Computed values

Crystal; Space group; Case; Functional; Surface formation energy [J/m²]
Y2Al3Si2; C2/m, #12; (0 0 1) surface, terminated by Si over Y; DFT-r2SCAN; 1.25
triclinic La2W2O9; -; (0 1 0) surface, terminated by W over 2 O; DFT-r2SCAN; 0.86